Calculated properties

Compound, Space group, Case, Functional, Remark, Surface energy γ [J m⁻²]
orthorhombic YAsO, "Imm2, no. 44", "(100)-oriented surface, thickness t = 5.9 Å", HSE06, doubtful: it includes the strain energy of another functional's geometry, 1.03
tetragonal Hf-Ti-Rh compound Hf5TiRh4, "P4/mmm, no. 123", "(101)-oriented surface, thickness t = 9.6 Å", r2SCAN, -, 2.38
vacancy-ordered double perovskite potassium hexachlorotitanate, -, "(111)-oriented surface, thickness t = 22.5 Å", r2SCAN, -, 0.08
trigonal strontium lanthanum platinum arsenide SrLaPt2As2, "P-3m1, no. 164", "(11-20)-oriented surface, thickness t = 6.4 Å", BEEF-vdW, doubtful: it includes the strain energy of another functional's geometry, 1.02